optB88-vdW on rev-vdW-DF2 geometries predicts that an ordered monolayer of the phosphonic acid C10H6F17O3P (R-PO(OH)2 → RPO3* + H2, R = 1H,1H,2H,2H-perfluorodecyl) on bare (100)-oriented copper surface (grafting density 3.16 molecules/nm², 1 per simulation cell) (remark: not checked against measurements; noisy by about 0.05 eV) has a work function of the surface without the monolayer of 4.85 eV. rev-vdW-DF2 gives an ordered monolayer of the carboxylic acid C12H24O3 (R-COOH → RCOO* + ½ H2, R = 11-hydroxyundecyl) on bare (110)-oriented molybdenum surface (grafting density 4.77 molecules/nm², 1 per simulation cell) (remark: not checked against measurements) a work function of the surface without the monolayer of 4.83 eV.